ωB97M-V with measured sublimation enthalpies and rev-vdW-DF2's formation energy of the solid predicts that the reaction Ni(Me-amd)2(g) + 3 SiH2I2(g) → NiSi(s) + 2 CH3NC(CH3)NCH2(g) + 2 SiHI3(g) + 3 H2(g) (Me-amd: N,N'-dimethylacetamidinate) (remark: this method missed its lab check) has a Δ_rH(298 K) of 0.22 eV.
B2GP-PLYP-D3(BJ)//ωB97X-D3(BJ) gives the ion-pair process e⁻ + InCl2(NH3) → [InCl2]⁻ + [NH3]⁺ + e⁻ (gas phase) (remark: not checked against measurements) a 0 K thermochemical threshold energy of 7.58 eV.